Simulation summary

Compound & Space group & System & Functional & Remark & Result \\
\hline
tetragonal CrPt5 & P4/mmm, No. 123 & -0.5% (001) biaxial strain & PBEsol & - & mean density of states in a window of roughly ±0.2 eV centred on E_F 1.220 states/eV per atom; spin polarization near E_F 3.73 %; largest local spin magnetic moment μ_spin 0.355 Bohr magnetons; E_MCA (positive: easy axis, negative: easy plane) -0.011 meV per atom; magnetocrystalline anisotropy energy density (positive for an easy axis) -0.128 MJ/m³; local orbital moment on the most magnetic species 0.008 Bohr magnetons \\
monoclinic Ag2AuSb4 & C2/m, No. 12 & +1% (001) biaxial strain & r2SCAN+SOC & - & mean density of states in a window of roughly ±0.2 eV centred on E_F 0.471 states/eV per atom \\
trigonal VRu2MoN4 & P3m1, No. 156 & - & v2-sregTM & - & mean density of states in a window of roughly ±0.2 eV centred on E_F 0.671 states/eV per atom \\
hexagonal Ba2PdNiSb2 & P-6m2, No. 187 & -1.2% (0001) biaxial strain & PBEsol & - & mean density of states in a window of roughly ±0.2 eV centred on E_F 0.841 states/eV per atom; largest local spin magnetic moment μ_spin 0.000 Bohr magnetons; energy relative to the unstrained structure 3.771 meV per atom; average in-plane normal stress (+ tensile, − compressive) -1.870 GPa \\
Ag2Te2S & C2/m & +3% uniaxial strain along [010] & TASK & - & mean density of states in a window of roughly ±0.2 eV centred on E_F 0.438 states/eV per atom \\
hexagonal Hf4CrC2Te & P-6m2, No. 187 & keeping the Hf4AlC2Te lattice & r2SCAN & - & mean density of states in a window of roughly ±0.2 eV centred on E_F 0.341 states/eV per atom; spin polarization near E_F 10.67 %; largest local spin magnetic moment μ_spin 3.492 Bohr magnetons \\
rhombohedral Ni2CuIn4 & R-3m, No. 166 & keeping the Ni2CuSn4 lattice & r2SCAN & - & mean density of states in a window of roughly ±0.2 eV centred on E_F 0.504 states/eV per atom; Voigt–Reuss–Hill shear modulus 24.51 GPa; Hill Young's modulus E_H 67.43 GPa; C11 116.9 GPa; C12 78.10 GPa; C13 78.45 GPa \\
orthorhombic Sc4Sb3Se & Cmmm, No. 65 & - & WC & - & mean density of states in a window of roughly ±0.2 eV centred on E_F 0.331 states/eV per atom \\
tetragonal Ta4Mn & I4/m, No. 87 & - & optB86b-vdW & - & mean density of states in a window of roughly ±0.2 eV centred on E_F 0.848 states/eV per atom \\
tetragonal Ta5WMn4 & P4/mmm, No. 123 & at p = 3 GPa & LDA & - & mean density of states in a window of roughly ±0.2 eV centred on E_F 0.522 states/eV per atom \\
Ru2TiNiAl4 & P4mm & - & PBEsol & - & mean density of states in a window of roughly ±0.2 eV centred on E_F 0.650 states/eV per atom \\
monoclinic FeAuSb4 & P2/m, No. 10 & -3% (001) biaxial strain & r2SCAN & - & mean density of states in a window of roughly ±0.2 eV centred on E_F 0.369 states/eV per atom; energy relative to the unstrained structure 26.95 meV per atom; average in-plane normal stress (+ tensile, − compressive) -6.626 GPa \\
orthorhombic CuCo5 & Cmmm, No. 65 & +1.5% (100) biaxial strain & HSE06 & doubtful: the cells may be in different spin or electronic states, so their differences needn't come from the stated change & mean density of states in a window of roughly ±0.2 eV centred on E_F 0.320 states/eV per atom; spin polarization near E_F -38.45 %; largest local spin magnetic moment μ_spin 2.106 Bohr magnetons \\
trigonal Sc3NiZn2 & P-3m1, No. 164 & at p = 3 GPa & PBEsol & - & mean density of states in a window of roughly ±0.2 eV centred on E_F 0.682 states/eV per atom \\
PdNb2Te6 & C2/m & -4.5% uniaxial strain along [010], other dimensions held & r2SCAN+rVV10 & - & mean density of states in a window of roughly ±0.2 eV centred on E_F 0.214 states/eV per atom; energy relative to the unstrained structure 17.04 meV per atom; applied uniaxial stress (σ > 0 for tension) -4.852 GPa \\
rhombohedral Sc4CdCu2Zn & R-3m, No. 166 & - & rMS-RPBEl & - & mean density of states in a window of roughly ±0.2 eV centred on E_F 0.728 states/eV per atom \\
NbWRuNi5 & Pmm2 & -3% biaxial strain in the (001) plane & r2SCAN & - & mean density of states in a window of roughly ±0.2 eV centred on E_F 1.141 states/eV per atom; energy relative to the unstrained structure 22.61 meV per atom; average in-plane normal stress (+ tensile, − compressive) -10.29 GPa \\
Sc2Pd2Pb & P4/mbm & +3% biaxial strain in the (110) plane & r2SCAN-L & - & mean density of states in a window of roughly ±0.2 eV centred on E_F 0.592 states/eV per atom \\
orthorhombic CrTiBr5 & Immm, No. 71 & - & r2SCAN+rVV10 & - & mean density of states in a window of roughly ±0.2 eV centred on E_F 0.463 states/eV per atom; spin polarization near E_F 100 %; largest local spin magnetic moment μ_spin 3.877 Bohr magnetons \\
orthorhombic copper germanate & Pmma, No. 51 & - & PBEsol+SOC & - & mean density of states in a window of roughly ±0.2 eV centred on E_F 0.218 states/eV per atom; largest local spin magnetic moment μ_spin 0.595 Bohr magnetons; maximum on-site orbital magnetic moment (absolute value) 0.038 Bohr magnetons \\
rhombohedral Ta6C3N & R3, No. 146 & - & PBEsol & - & mean density of states in a window of roughly ±0.2 eV centred on E_F 0.465 states/eV per atom \\
hexagonal MnNi7 & P-6m2, No. 187 & - & PBEsol & - & mean density of states in a window of roughly ±0.2 eV centred on E_F 1.446 states/eV per atom; spin polarization near E_F -63.17 %; largest local spin magnetic moment μ_spin 3.080 Bohr magnetons \\
tetragonal NpAsS & P4/nmm, No. 129 & - & LDA & - & mean density of states in a window of roughly ±0.2 eV centred on E_F 1.894 states/eV per atom; spin polarization near E_F 85.05 %; largest local spin magnetic moment μ_spin 3.211 Bohr magnetons \\
Cu3Ag & I4/mmm & on the lattice of Cu3In & AM05 & - & mean density of states in a window of roughly ±0.2 eV centred on E_F 0.314 states/eV per atom \\